{"compound": "alpha-Al2O3", "system": "complex of silicon at the aluminum position and chlorine at the oxygen position, charge -1, spin 1/2, about C1 symmetry, nucleus: O with 1 Si at 1.87 Å and 3 Al at 1.88 to 1.95 Å, 1.87 Å from the atom with the most spin", "method": "HSE06", "p contribution to the site's PAW-sphere spin magnetisation [electrons]": 0.025}
{"compound": "monoclinic ZrO2", "space_group": "P21/c", "system": "Nb on Zr's site next to Y on Zr's site, charge +1, spin 1/2, about C1 symmetry, nucleus: O with 3 Zr at 2.03 to 2.17 Å, 2.77 Å from the atom with the most spin", "method": "HSE06", "p contribution to the site's PAW-sphere spin magnetisation [electrons]": 0.050}
{"compound": "HfZrO4", "space_group": "Pc", "system": "sulfur at the oxygen position, polar orthorhombic phase, Hf and Zr in alternate (001) planes, charge +3, spin 1/2, on the O site with 2 Hf and 1 Zr at a mean 2.11 Å, about C1 symmetry, nucleus: O with 2 Hf at 2.01 to 2.14 Å and 2 Zr at 2.23 to 2.33 Å, 4.15 Å from the atom with the most spin", "method": "HSE06", "remark": "this charge is never the stable one", "p contribution to the site's PAW-sphere spin magnetisation [electrons]": 0.014}